Computed values

scandium zinc silicide (Sc2Zn3Si) [Fmmm, no. 69] by HSE06 → volume 17.0 Å³/atom
ordered In0.5Ga0.5S0.5Se0.5 [Pmn21, no. 31] by r2SCAN (remark: doubtful: it relaxed to a cell whose proportions differ from the given one's by over 8%) → volume 25.0 Å³/atom
rubidium indium bismuth hydride (RbInBiH) [P3m1, no. 156] by MACE-MPA-0 (machine-learned potential) → volume 32.1 Å³/atom
CsVSSe2 [P-1, no. 2] by PET-OMat-S (machine-learned potential) → volume 31.3 Å³/atom
W2O3I4 [C2/m] by rVV10 → volume 26.3 Å³/atom
hafnium tungsten oxide (HfW2O8) [C2/m, no. 12] by rev-vdW-DF2 → volume 16.2 Å³/atom
ordered Sr0.25Ca1.75NH [R3m, no. 160] by PBEsol → volume 16.0 Å³/atom
ordered Cs0.5Rb0.5ZnP [P-3m1, no. 164] by r2SCAN+D3(BJ)-ATM → volume 26.8 Å³/atom
gallium selenide (Ga2Se5) [C2/m, no. 12] by HSE06+D3(BJ) → volume 23.4 Å³/atom
BaSr2Zr2PbO9 [P3m1, no. 156] by mBEEF → volume 14.8 Å³/atom
Nb-Mo-Co-Cu compound Nb3MoCo2Cu2 [P4mm, no. 99] by SevenNet-l3i5 (machine-learned potential) → volume 14.3 Å³/atom
ordered Ta0.5Nb0.5W0.5Mo1.5 [P21/m, no. 11] by PBEsol → volume 16.0 Å³/atom
cesium platinum oxide (Cs3PtO4) [I4/mmm, no. 139] by MACE-MPA-0 (machine-learned potential) → volume 24.4 Å³/atom
palladium telluride (Pd5Te) [C2/m, no. 12] by r2SCAN → volume 16.2 Å³/atom
Fe-Ni-Ga compound FeNi5Ga2 [I4/mmm, no. 139] by r2SCAN → volume 11.4 Å³/atom
Ta-Mo compound Ta3Mo8 [C2/m, no. 12] by r2SCAN → volume 16.2 Å³/atom